{"formula": "hexagonal SiC", "sg": "P6_3mc, hexagonal", "case": "interstitial H at the (5,3) triple Shockley stacking fault on the (0001) plane, 4H stacking, Zhdanov indices ordered towards the Si face, total charge +1 e", "xc": "r2SCAN (VASP)", "remark": "not checked against measurements; a relaxation didn't converge; uncertain by about 0.01 eV from the potential step across the fault", "segregation energy (on the lowest site near the fault's middle, negative if bound, from the side of the polar fault on which the guest's energy is lower) [eV]": 0.074}
{"formula": "cubic InSb", "sg": "F-43m, cubic", "case": "Sb-site O at the (111) ISF, charge state +1", "xc": "r2SCAN (VASP)", "remark": "not checked against measurements; the reference site may not be converged; uncertain by about 0.005 eV from the potential step across the fault", "segregation energy (on the site nearest the fault plane, negative if bound, from the side of the polar fault on which the guest's energy is lower) [eV]": -0.052}